DFT results

Cd4S2SeTe (P3m1) | AM05 | mean atomic volume: 28.2 Å^3/atom
Cs2 F6 Pd1 (Fm-3m) | PET-MAD-S 1.6 (machine-learned potential) | heat of formation: -2.38 eV per atom
B2 In1 N3 (P6_3/m) | vdW-DF3-opt2 | effective mass of electrons: 0.30 mₑ
Ca1 O4 Sc2 (Pnma), at a pressure of 5 GPa | HSE06 | computed band gap: 5.21 eV
Cd3 Hg1 S3 Se1 (Imm2) | HSE06 | computed band gap: 1.37 eV
CBr3F (Pnma), at 3 GPa | GLLB-SC | computed band gap: 5.00 eV
Ga1 Mg4 Pt2 Sn1 (P-6m2) | PBEsol | mean density of states in a window of roughly ±0.2 eV centred on E_F: 0.183 states/eV per atom
Ca1 N2 Zr1 (R-3m) | r2SCAN | a-axis lattice constant: 3.310 Å | c: 16.79 Å | ρ: 4.982 g cm⁻³ | average nearest-neighbor distance: 2.316 Å